Computed values

According to r²SCAN, wurtsalt ZnZrN2 has a phonon thermal conductivity κph in the direction where it is highest, from the Boltzmann equation with r2SCAN at 300 K of 8.24 W m-1 K-1.

According to r²SCAN+rVV10, monoclinic CaSc2Te4 in P2/m, No. 10 has a phonon thermal conductivity κph in the direction where it is highest, from the Boltzmann equation with r2SCAN at 300 K of 5.78 W m-1 K-1.

According to r²SCAN+rVV10, tetragonal Ag2CdGeTe4 in I-4, No. 82 has a phonon thermal conductivity κph in the direction where it is highest, from the Boltzmann equation with r2SCAN at 300 K of 0.85 W m-1 K-1.

According to r²SCAN, pyrite-type SnO2 in Pa-3 has a phonon thermal conductivity κph in the direction where it is highest, from the Boltzmann equation with r2SCAN at 300 K of 19.98 W m-1 K-1.